First-principles data

According to optB88-vdW//rev-vdW-DF2, the bond-breaking step that turns adsorbed CH3OH into adsorbed CH2OH plus hydrogen adatom on Al/Ni-terminated NiAl(110) (remark: not checked against measurements) has a reaction energy (each species adsorbed separately) of 0.61 eV. According to HSE06 on r2SCAN geometries, a Zn atom (bonded to 4 O at 1.97 to 2.08 Å) in a-InZnO (In:Zn = 1:3) (melt-quench model no. 2, without defects) (remark: such values missed their lab check; a learned potential made the glass) has a quadrupole coupling C_Q of ⁶⁷Zn of 14.2 MHz.